rev-vdW-DF2 run on atomic H on the stepped Ir(211) surface, 1.4 H atoms/nm², most stable site (remark: this method missed its lab check on pure metals) finished: adsorption energy (H taken from gaseous ½ H2, negative if exothermic) = -0.76 eV
spin-polarized r2SCAN+rVV10 on geometries relaxed without spin run on (001)-oriented polar orthorhombic HfO2 (space group Pca2_1) between short-circuited tantalum-terminated TaN(111) electrodes, 8 cation planes thick, rock-salt TaN strained to fit the film, abrupt single-domain model, polarization counted from cubic fluorite (remark: the same calculation in HSE06 missed its lab check; an electrode reconstructed) finished: electron barrier (interface that the polarization points away from) = 1.27 eV, electron barrier (interface that the polarization points toward) = 1.94 eV, hole barrier (interface that the polarization points away from) = 3.74 eV, hole barrier (interface that the polarization points toward) = 3.06 eV
r2SCAN meta-GGA run on polar orthorhombic (Pca21) Hf0.5Zr0.5O2 with Ce on 6.25% of the cation sites, (111) film at +1% biaxial strain, one quasi-random Hf15Zr15Ce2O64 cell, uniform polarization reversal through the tetragonal structure (remark: not checked against measurements) finished: switching barrier = 46.2 meV per formula unit, energy of the reversed state relative to the start, with the dopants left in place = -0.5 meV per formula unit, spontaneous polarization (half the charge switched along c) = 46.8 μC/cm²
rev-vdW-DF2 run on one Zn atom on free-standing pristine monolayer 1H-TaS2 (remark: the same calculation in r2SCAN+rVV10 missed its lab check) finished: binding energy (at its deepest site, against the free atom, positive if bound) = 0.79 eV, energy relative to the free atom (at the transition state for passing through) = 2.71 eV, energy relative to bulk Zn (at its deepest site) = 0.32 eV, energy relative to bulk Zn (at the transition state for passing through) = 3.81 eV